Simulation summary

We ran HSE06 at r2SCAN's lattice on Al on Si's site next to C on Si's site in 4H-SiC [P63mc] (4H polytype, charge -1, C1 symmetry, local vibrational mode: the 2nd highest of 3, in a phonon gap) (remark: its lab check passed, but had no case like this) and found that its harm. freq. is 717 cm⁻¹.
When the band of the bend of OH bonded to Si (the higher in wavenumber of 2 such; one mode per cell) at the reacting site after the step O-SiHCl2* + H2O → O-SiHCl(OH)* + HCl (earlier: SiHCl3 binds at O-H and loses Cl as HCl) on SiO2 (amorphous, surface OH: 4.1 nm⁻²) (1.5 nm² supercell) is calculated with r2SCAN+rVV10 (remark: such values missed their lab check in r2SCAN+rVV10; one small patch, and a learned potential made the glass; the product may have lower forms), the harm. freq. is 1223 cm⁻¹ and the harmonic vibrational frequency upon H-to-D isotopic substitution is 875 cm⁻¹.
We ran DFT (PBEsol) on the band of the Si-H stretch of SiH bonded to Ge and two Si (one mode per cell) at the reacting site before the step GeH3* → GeH* + H2(g) (at two bonded surface atoms (Ge-GeH3 and Ge-H)) on Si(110) with adsorbed H covering the rest of the surface (1.3 nm² supercell) and found that its harm. freq. is 2084 cm⁻¹.
We ran r2SCAN meta-GGA on a complex of a H interstitial and an Al vacancy (H_i–V_Al) in wurtzite aluminum nitride (charge 0, Cs symmetry, local vibrational mode: the 2nd highest of 3, a bend or wag of H across its bond to N) (remark: the ground state's spin is unsure) and found that its harm. freq. is 964 cm⁻¹ and its ν̃_harm (¹⁴N → ¹⁵N at an N 1.03 Å from the defect H) is 961 cm⁻¹.
When the band of the bend of OH bonded to two Zr (the 3rd highest in wavenumber of 4 such; one mode per cell) at the reacting site after the step O-H* + MoO2Cl2 → O-MoO2Cl* + HCl on hydroxylated monoclinic ZrO2(-111), with 4.5 bridging OH per nm² (1.3 nm² cell) is calculated with rev-vdW-DF2 (remark: such values missed their lab check in r2SCAN+rVV10; the product may have lower forms), the harm. freq. is 688 cm⁻¹.
We ran r2SCAN+rVV10 on the band of the rock of CH3 bonded to N (the 2nd highest in wavenumber of 3 such; 2 modes per cell) at the reacting site after the step N-H* + SiMe2(NMe2)2 → N-SiMe(NMe2)2* + CH4 on β-Si3N4(0001) surface terminated with 6.0 NH2 and 6.0 NH per nm² (1.5 nm² supercell) (remark: such values missed their lab check in r2SCAN+rVV10; the product may have lower forms) and found that its harmonic freq. (intensity-weighted avg.) is 1163 cm⁻¹ and its harmonic vibrational frequency upon H-to-D isotopic substitution is 932 cm⁻¹.
We ran ωB97X-D3(BJ) on gaseous Ir(NO)⁻ (doublet, anion of: nitrosyliridium) and found that its harmonic frequency ω_1 (of 3 modes, lowest first) is 278 cm⁻¹, its harmonic frequency ω_2 (of 3 modes, lowest first) is 714 cm⁻¹ and its harmonic frequency ω_3 (of 3 modes, lowest first) is 1694 cm⁻¹.
When the band of the bend of NH bonded to three Ti (the 2nd highest in wavenumber of 3 such; 10 modes per cell) on TiN(111), with a full layer of NH in the places of the next N (0.9 nm² supercell) is calculated with rev-vdW-DF2 (remark: such values missed their lab check in r2SCAN+rVV10; an idealized termination; less sure, as it couples to atoms that were held), the harmonic freq. (intensity-weighted avg.) is 625 cm⁻¹.
We ran r2SCAN+rVV10 on the band of the Hf-O stretch of OH bonded to Hf and Zn (mixed with the skeletal bend at Zn bonded to C and two O; one mode per cell) at the reacting site after the step O-H* + ZnEt2 → O-ZnEt* + C2H6 on hydroxylated (-111)-oriented monoclinic HfO2 surface with 2.3 × 10¹⁴ terminal and 2.3 × 10¹⁴ bridging OH per cm² (1.3 nm² supercell) (remark: such values missed their lab check in r2SCAN+rVV10; the product may have lower forms) and found that its harm. freq. is 473 cm⁻¹.
We ran PBEsol at r2SCAN's lattice on a complex of a Si-for-Ga substitution and a Si-for-As substitution (SiGa–SiAs) in cubic gallium arsenide (charge 0, C3v symmetry, local vibrational mode: the 3rd highest of 4, 2-fold degenerate) and found that its harmonic frequency calculated in the 64-atom host supercell with one k-point is 352 cm⁻¹.
When the band of the O-H stretch of OH bonded to three In (one mode per cell) at the reacting site after the step O-H* + MoO2Cl2 → O-MoO2Cl* + HCl on hydroxylated (111) surface of bixbyite In2O3 with a bridging OH density of 3.4 nm⁻² (1.8 nm² supercell) is calculated with rev-vdW-DF2 (remark: such values missed their lab check in r2SCAN+rVV10; the product may have lower forms), the harm. freq. is 3653 cm⁻¹.
We ran DFT (PBEsol) on the band of the O-H stretch of weakly hydrogen-bonded OH bonded to two Al (mixed with the O-H stretch of hydrogen-bonded OH bonded to two Al; one mode per cell) at the reacting site after the step O-H* + MoF6 → O-MoF5* + HF on OH-terminated α-Al2O3(0001) with 15.3 bridging OH nm⁻² (1.4 nm² supercell) (remark: such values missed their lab check in r2SCAN+rVV10; the product may have lower forms) and found that its harm. freq. is 3677 cm⁻¹.
We ran DFT (PBEsol) on the band of the Ga-N stretch of NH2 bonded to Ga (mixed with the antisymmetric Ga-N stretch of NH bonded to three Ga; skeletal bend at NH bonded to three Ga; 6 modes per cell) on GaN(10-10) with 1 ML NH2 atop surface Ga and 1 ML H atop surface N (one per site) (1.0 nm² supercell) and found that its harmonic freq. (intensity-weighted avg.) is 596 cm⁻¹.
We ran r2SCAN+rVV10 on the band of the skeletal bend at Mo bonded to Cl and four O (mixed with the Zn-O stretch of OH bonded to Mo and Zn; the lower in wavenumber of 2 such; one mode per cell) at the reacting site after the step O-H* + MoO2Cl2 → O-MoO2Cl* + HCl on hydroxylated wurtzite ZnO(0001) (5.6 bridging OH/nm²) (1.1 nm² supercell) (remark: such values missed their lab check in r2SCAN+rVV10; the slab has an unscreened polarization field; the product may have lower forms) and found that its harm. freq. is 354 cm⁻¹ and its harmonic vibrational frequency upon H-to-D isotopic substitution is 343 cm⁻¹.
We ran DFT (PBEsol) on the band of the bend of SiH bonded to Ge and two Si (mixed with the bend of SiH bonded to two Ge and Si; 2 modes per cell) on H-terminated Si0.5Ge0.5(100)-(2×1) (one H per dimer atom) (1.2 nm² supercell) (remark: one random arrangement of the alloy) and found that its harmonic freq. (intensity-weighted avg.) is 586 cm⁻¹.
We ran r2SCAN meta-GGA on a complex of a F-for-O substitution and a B-for-Si substitution (FO–BSi) in HfSiO4 (hafnium silicate) [I41/amd] (charge 0, Cs symmetry, local vibrational mode: the 2nd highest of 3) (remark: its lab check passed, but had no case like this; may lie within the host's longitudinal optical band) and found that its harm. freq. is 1137 cm⁻¹ and its harmonic vibrational frequency with the defect's ¹¹B replaced by ¹⁰B is 1167 cm⁻¹.
When the band of the antisymmetric stretch of H bonded to two Si (one mode per cell) at the reacting site after the step H* + H* → H2(g) (with both atoms from the first of two neighbouring top atoms that aren't dimerised (SiH-H and SiH-H); each site atom also has an outer H) on H-covered Ge(001)-2×1, with its top layer of Si (2.6 nm² supercell) is calculated with DFT (PBEsol) (remark: the product may have lower forms), the harm. freq. is 1602 cm⁻¹.
When a complex of a H interstitial and a P-for-S substitution (H_i–P_S) in 2H-molybdenum disulfide [P63/mmc] (2H polytype, at the measured lattice, charge 0, C3v symmetry, local vibrational mode: the highest of 2, mainly a stretch of P-H) is calculated with HSE06 hybrid DFT, the harm. freq. is 2499 cm⁻¹.
We ran PBEsol at r2SCAN's lattice on Ta on Hf's site next to interstitial H in HfZrO4 [Pc] (polar orthorhombic phase, Hf and Zr in alternate (001) planes, charge 0, C1 symmetry, local vibrational mode: the highest of 3, mainly a stretch of Ta-H) and found that its harm. freq. is 1667 cm⁻¹.
We ran r2SCAN meta-GGA on a C interstitial (C_i) in monoclinic gallium oxide (charge 0, at a 3-fold site of O, C1 symmetry, local vibrational mode: the highest of 2, mainly a stretch of O-C) (remark: its lab check passed, but had no case like this) and found that its harm. freq. is 1543 cm⁻¹, its harmonic wavenumber ν̃ with the defect's carbon-12 atom replaced by carbon-13 is 1509 cm⁻¹ and its ω_harm (¹⁶O→¹⁸O, one O at 1.25 Å from defect C) is 1505 cm⁻¹.
We ran r2SCAN meta-GGA on a complex of a H interstitial and a B-for-Mg substitution (H_i–B_Mg) in MgO (magnesium oxide) [Fm-3m] (charge +2, Cs symmetry, local vibrational mode: the 5th highest of 7, mostly of atoms other than the defect's H and B) (remark: its lab check passed, but had no case like this) and found that its harm. freq. is 860 cm⁻¹.
When a complex of a H interstitial and an In vacancy (H_i–V_In) in InGaZnO4 (IGZO) [P2/m] (Ga and Zn ordered in rows, charge -2, Cs symmetry, local vibrational mode: the highest of 3, mainly a stretch of O-H) is calculated with PBEsol at r2SCAN's lattice, the harm. freq. is 3460 cm⁻¹.